Compound; System; Functional; Remark; Result
unsupported 8-cation-layer ZrO₂ (112) slab cleaved from the tetragonal P42/nmc phase; indexed with a = 3.6 Å, b = 3.6 Å, c = 5.2 Å, coverage of 5 H₂O per 37 Å² on each surface; r²SCAN+rVV10; "not checked against measurements; it may have no barrier to the lower form; some molecules are loosely bound and turn easily; sensitive to the arrangement of H; only metastable; the k-mesh can miss a band edge"; "average ionization potential of the two surfaces 6.00 eV; mean electron affinity of the two faces 1.23 eV; calculated energy gap (counting any surface states) 4.77 eV"
dissociation of NbBr⁺ into Nb and Br⁺ in the gas phase; -; ωB97M-V//ωB97X-D3(BJ); "not checked against measurements; includes a large, rough spin-orbit shift"; fragmentation energy at 0 K 8.42 eV